HSE03 predicts that a neutral H interstitial in Ge3Si3N8 in P31c (28-atom cell) has a theoretical largest energy gap near the Fermi level of 4.090 eV and a theoretical E_LUMO − E_HOMO of 0.000 eV. WC predicts that Hf₃N₂O₃ in Cmcm has a theoretical largest energy gap near the Fermi level of 3.213 eV and a theoretical E_LUMO − E_HOMO of 3.213 eV. RPBE gives As replacing Te (As_Te) (next to 3 Cd and 1 Mg) in ordered Mg₀.₅Cd₀.₅Te in R3m (+0.75% (0001) biaxial strain ({111} of the parent cubic lattice), 1 out of 14 replaced) a theoretical largest energy gap near the Fermi level of 1.248 eV and a theoretical E_LUMO − E_HOMO of 0.000 eV. HSEsol gives Cu replacing Zn (Cu_Zn) (site 1 of 3) in ordered Mg₀.₁₂₅Cd₀.₃₇₅Zn₀.₅O in Cm (x_Cu = 12.5%) a theoretical largest energy gap near the Fermi level of 1.862 eV, a theoretical E_LUMO − E_HOMO of 1.862 eV, a total spin magnetic moment of the cell of 1 μB and a largest atomic spin magnetic moment of 0.748 μB. GGA-PBE predicts that a neutral Si vacancy in SiGe2N4 in P21/m (28-atom cell) has a theoretical largest energy gap near the Fermi level of 2.112 eV and a theoretical E_LUMO − E_HOMO of 0.000 eV. GGA-PBEsol predicts that N substituting for S in rock-salt BaS in Fm-3m (6.25% N) has a theoretical largest energy gap near the Fermi level of 1.452 eV and a theoretical E_LUMO − E_HOMO of 0.000 eV. In experiments on undoped BaS (rock salt, Fm-3m), the band gap is 3.78 eV (indirect). PBE0@PBE predicts that neutral Ge on the Si site (Ge_Si) (next to 4 Si) in ordered Ge₀.₂₅Si₀.₇₅ in P-4m2 (supercell of 32 atoms) has a theoretical largest energy gap near the Fermi level of 1.520 eV and a theoretical E_LUMO − E_HOMO of 1.520 eV. GGA-PBEsol gives Se replacing As (Se_As) in InAl₂P₂As in P3m1 (1 in every 9 substituted) a theoretical largest energy gap near the Fermi level of 1.264 eV and a theoretical E_LUMO − E_HOMO of 0.000 eV.